Simulation summary

With r2SCAN, we obtain for SrCaPt2Ga [Imm2] (under biaxial strain of -1.5% in the (010) plane) a longest distance from Ca to its first shell of neighbours of 3.699 Å and a strain normal to the (010) plane of 1.034 %.

With r2SCAN, we obtain for Ca4LaB3O10 [Cm] (at p = 2.5 GPa) a longest distance from Ca to its first shell of neighbours of 2.733 Å and a change in volume of -2.284 %.

Calculations on KCaI2Br [P1] (under biaxial strain of +2% in the (001) plane) with r2SCAN yield a longest distance from Ca to its first shell of neighbours of 3.224 Å and a strain normal to the (001) plane of -2.179 %.

Calculations on CaMgTl2BrCl5 [P1] (at p = 1 GPa) with PBEsol yield a longest distance from Ca to its first shell of neighbours of 2.831 Å and a change in volume of -2.891 %.

With r2SCAN, we obtain for BaCa3Zn4Ge4 [C2/m] (-2.4% uniaxial strain along [001]) a longest distance from Ca to its first shell of neighbours of 3.417 Å and a mean transverse strain of 0.570 %.

With r2SCAN, we obtain for CaGeO3 perovskite [Pnma] (-0.75% biaxial strain in the (100) plane) a longest distance from Ca to its first shell of neighbours of 2.583 Å and a strain normal to the (100) plane of 0.538 %.